* zinc-blende InP (space group F-43m), O on P's site next to Si on In's site, charge +1, spin 1/2, about Cs symmetry, nucleus: P with 4 In at 2.54 to 2.57 Å, 2.54 Å from the atom with the most spin, mean of 2 alike: r2SCAN on HSE06 geometries (remark: this charge is never the stable one; the isotropic part lacks core polarization) isotropic ³¹P hyperfine coupling a 78.5 MHz, axial ³¹P hyperfine coupling b (A∥ = a + 2b) 16.2 MHz
* 3C-GaP, point defect Ge_P, charge 0, spin 1/2, about C1 symmetry, nucleus: P with 4 Ga at 2.36 to 2.38 Å, 3.89 Å from the atom with the most spin: r2SCAN on HSE06 geometries (remark: sensitive to the k-mesh; the isotropic part lacks core polarization) isotropic ³¹P hyperfine coupling a 37.3 MHz, axial ³¹P hyperfine coupling b (A∥ = a + 2b) 20.6 MHz